At the r2SCAN-D4//ωB97X-D3(BJ) level, gaseous N2O (name: nitrous oxide) shows an IE_ad of 12.76 eV.